Simulation summary

Calculations on ScPdSn (F-43m) with r2SCAN yield a mass per unit volume of 6.938 g/cm³, a mean nearest-neighbor separation of 2.759 Å, a unit-cell edge length a of 6.371 Å and a ⟨d⟩ from the Sc site to its 4 NNs of 2.759 Å. Calculations on monoclinic Ce3TiO8 (C2/m, monoclinic) with PBEsol yield a mass per unit volume of 6.806 g/cm³, a mean nearest-neighbor separation of 2.180 Å, a unit-cell edge length a of 12.19 Å, a unit-cell edge length b of 3.779 Å, a c lattice constant of 6.397 Å and an interaxial angle β in the conventional cell of 99.27 degrees.